Computed values

When the elementary step acac* + CH₃CH₂OH* -> Hacac* + CH₃CH₂O* on the Ir(111) surface (Hacac: acetylacetone (enol), acac: acetylacetonate) is calculated with harmonic transition-state theory on r²SCAN+rVV10//rev-vdW-DF2 (remark: the same calculation in rev-vdW-DF2 missed its lab check on barriers; the saddle is only one stage's, and another may be higher; DFT didn't follow the whole path), the log10 of the forward rate constant in s⁻¹ at 200 °C, per site at unit coverages is 11.0, the log10 of the forward rate constant in s⁻¹ at 300 °C, per site at unit coverages is 11.4 and the log10 of the forward rate constant in s⁻¹ at 400 °C, per site at unit coverages is 11.6.

We ran LAK on r²SCAN geometries on an O atom (neighbours Ga at 1.96 Å (which has 4 O), Ga at 2.00 Å (4 O), Ga at 2.02 Å (5 O), In at 2.17 Å (5 O); 2.41 Å from the defect) at an O vacancy (charge +2; the missing O was bonded to 1 In, 2 Ga and 1 Zn; nearest metals In at 2.3 Å, Zn at 2.3 Å, Ga at 2.4 Å, Ga at 2.7 Å and Ga at 2.9 Å) in a-InGaZnO₄ (remark: such values missed their lab check; a learned potential made the glass; includes a lasting rearrangement of the glass) and found that its electric quadrupole coupling constant C_Q of the O-17 nucleus is -2.91 MHz and its EFG asymmetry parameter η is 0.04.

When the reaction AlMe3 → AlMe2* + Me* (AlMe3 = trimethylaluminium) on pristine Cu(111) (cell footprint 0.88 nm²) is calculated with r²SCAN+rVV10 (remark: this method missed its lab check on barriers; a lower path may exist), the reaction barrier from the adsorbed state is 0.18 eV and the transition-state energy relative to the separated reactants is -0.92 eV.

When an O atom (bonded to 1 Ga and 3 Zn; 3.36 Å from the defect) at interstitial H (charge -1; as a hydroxyl; nearest metals Zn at 2.5 Å, Ga at 2.5 Å, In at 2.6 Å, Zn at 2.6 Å and Zn at 2.9 Å) in a-In–Ga–Zn–O with cation ratio In:Ga:Zn = 1:3:6 is calculated with r2SCAN meta-GGA (remark: such values missed their lab check; a learned potential made the glass; metals trap two of the electrons, and in HSE06 such forms are almost never as stable as charge +1; includes a lasting rearrangement of the glass; the sign means little, as η is near 1), the electric quadrupole coupling constant C_Q of the O-17 nucleus is 1.81 MHz and the EFG asymmetry parameter η is 0.91.

When Ga_Al in theta-Al₂O₃ in C2/m (lowest-energy configuration for each charge state) is calculated with DD-r²SCAN (remark: not checked against measurements), the relaxation volume ΔV_rel of the 0 charge state is 2.3 Å³, the strain derivative of the formation energy in charge state 0 under tensile biaxial strain in the (001) plane is -42 meV/% and the formation energy change per unit tensile strain under [100] uniaxial stress, defect charge 0 is -11 meV/%.

We ran r2SCAN meta-GGA on SiGe (F-43m) with Tl on 6.25% of the Si sites (1.5×10²¹ cm⁻³) (ordered alloy, periodic array of neutral dopants, at the undoped r2SCAN lattice) (remark: not checked against measurements) and found that its SOC correction to EV − EF in a rigid-band model of the pristine host at equal hole density is 0.056 eV.

We ran rev-vdW-DF2 on Ta(CH3NCH2)(N(CH3)2)4 adsorbed on Si-terminated TaSi2(10-12) and found that its maximum C–N bond distance in the adsorbate is 1.49 angstrom.

We ran DFT (PBEsol) on hexagonal Ru in P6₃/mmc (tensile loading in the [101̄1] direction, uniaxial stress state) (remark: not checked against measurements) and found that its ε_eng at peak tensile stress is 10 %.